First-principles data

When monoclinic AgBiI₄ (silver bismuth tetraiodide) (P2/m, no. 10) is calculated with r2SCAN+D4, the E_form is -0.42 eV per atom.
When orthorhombic KCa₂YO₄ (Cmmm, no. 65) is calculated with HSE06, the calculated E_gap is 5.16 eV.